When rhombohedral InMoO$_{3}$ [R-3, #148] (start: HSE06) is calculated with spin-polarised G0W0 from HSE06, the margin from the conduction edge up to the lowest empty d level by G0W0 from HSE06 is 1.27 eV.